At the vdW-DF-cx level, Cd4SnO5 [#79] (remark: doubtful: it includes the strain energy of another functional's geometry) shows an E_f of -1.22 eV/atom.
According to MACE-MPA-0 (machine-learned potential), Ru6SiSb [#123] has an E_f of 0.12 eV/atom.